According to r²SCAN, YIr2Zn3 (space group P6/mmm) has a bulk modulus of 149 GPa.
According to r²SCAN+rVV10, Rb4Br3Cl (space group Pm-3m) has a volume of 39.0 Å³/atom.